1. bare Mo(110), surface Mo atom (bonded to 10 Mo, and to N of the adsorbate; 0.1 Å above the adsorbate-free surface's top heavy atom) beside intact adsorbed tBuNH2, coverage 0.89 per nm²: PBEsol ΔSCF on r2SCAN+rVV10 geometries (remark: its lab check passed, but had no case like this) binding energy of the Mo 3d5/2 photoemission line (zero at the Fermi level, calibrated using one measured line) 227.81 eV, molybdenum 3d5/2 core-electron binding energy shift (ΔCEBE) from the same level in the substrate -0.09 eV